## HfZn₂SiO₆ in R3, No. 146
DFT (PBE) results
remark: doubtful: it includes the strain energy of another functional's geometry
formation enthalpy: -2.27 eV/atom

## SnGe₄SeTe₄ in R3m, No. 160
rev-vdW-DF2 results
volume: 27.6 Å^3/atom